Calculated properties

With PBE, we obtain for AlPt2 [I4/mmm] an atomic volume of 14.9 A^3/atom. With HSE06, we obtain for YAl3N4 [Pm-3m] (at the lattice parameters of ScAl3N4) a calculated band-gap energy of 2.99 eV. Calculations on LaPbAlTiO6 [F-43m] with PBEsol yield a calculated lowest direct bandgap of 2.724 eV. With rVV10, we obtain for MoReTe4 [P-6m2] a ΔEf of 0.05 eV/atom. With PBEsol, we obtain for SnSi5 [Imm2] (pressurized to 2 GPa) an atomic volume of 21.6 A^3/atom. With r²SCAN+rVV10, we obtain for Cd5PbS5Se [P3m1] (pressurized to 0.5 GPa) a directionally averaged hole effective mass (harmonic mean) of 0.444 m_e. Calculations on Nb4AsP3 [C2] with r2SCAN yield a minimum distance from Nb to its nearest neighbors of 2.530 angstrom and a longest Nb–neighbour distance in the first coordination sphere of 2.593 angstrom. Calculations on Sb4SeTe5 [Cm] with PBEsol+D3 yield an atomic volume of 30.3 A^3/atom. With LAK, we obtain for PbGeCl2I2 [R-3m] (remark: doubtful: it includes the strain energy of another functional's geometry) a ΔEf of -0.85 eV/atom. With PBEsol, we obtain for Ba3HfTiO7 [I4mm] a CBM effective mass of 0.67 m_e. Calculations on TiWO5 [Pm] (biaxially strained by +2% in the (001) plane) with PET-OMat-S (machine-learned potential) yield an atomic volume of 12.7 A^3/atom. Calculations on Zn2HgTe3 [I-4m2] with PBEsol yield a calculated band-gap energy of 0.39 eV. With optB86b-vdW, we obtain for Bi2FeAlO6 [P4/mmm] (remark: doubtful) a maximum site-projected spin moment of 2.045 μ_B. With PBEsol, we obtain for Mn2Ni4TlGa [R-3m] a DOS within ~0.2 eV of EF of 0.636 states/eV per atom, a spin polarisation near the Fermi level of -22.85 % and a maximum site-projected spin moment of 3.383 μ_B. Calculations on Ag6ZnSn [Pmm2] (+2.4% biaxial strain in the (100) plane, other dimensions held) with PBEsol yield a DOS within ~0.2 eV of EF of 0.338 states/eV per atom and an average in-plane stress (tensile positive) of 4.795 GPa. Calculations on GeSiO4 [Cmmm] (-1.6% uniaxial strain along [100]) with HSE06@PBE yield a calculated band-gap energy of 5.14 eV. Calculations on Na3FeO4 [Pmn21] (biaxially strained by +1.6% in the (001) plane) with MACE-MPA-0 (machine-learned potential) yield a ΔE vs. the undeformed cell of 1.481 meV/atom and an average in-plane stress (tensile positive) of 1.092 GPa. With PBEsol, we obtain for AlGaSe3 [R32] a softest optical mode frequency at q = 0 (negative if unstable) of 70.08 1/cm. With HSE06@PBE, we obtain for antifluorite Na2Se (biaxially strained by -1% in the (110) plane) a calculated lowest direct bandgap of 2.982 eV. Calculations on ZnSnPAs [P3m1] with rSCAN (remark: doubtful: the gap is so narrow that the bands may be inverted) yield a directionally averaged hole effective mass (harmonic mean) of 0.138 m_e. Calculations on SnGeS2 [Pmc21] with rev-vdW-DF2 yield a density of 4.665 g/cm^3, a mean nearest-neighbour distance of 2.499 angstrom, a unit-cell parameter a of 3.841 angstrom, a lattice constant b of 4.336 angstrom, a unit-cell parameter c of 10.92 angstrom and a mean distance d_avg of the 3 nearest atoms from the S site of 2.577 angstrom. With HSE06@PBE, we obtain for AlB7N8 [Pmm2] a calculated band-gap energy of 3.72 eV. Calculations on Pb4SSeTe2 [R3m] (biaxially strained by +2% in the (0001) plane) with SevenNet-0 (machine-learned potential) yield an atomic volume of 32.4 A^3/atom. With PET-OMat-S (machine-learned potential), we obtain for SnSi4C5 [R3m] a Voigt–Reuss–Hill shear modulus of 151.5 GPa, a modulus of elasticity (Hill average) of 354.4 GPa, a single-crystal elastic constant C11 of 394.0 GPa, a single-crystal elastic constant C12 of 74.97 GPa, a single-crystal elastic constant C13 of 51.40 GPa and a single-crystal elastic constant C33 of 467.1 GPa.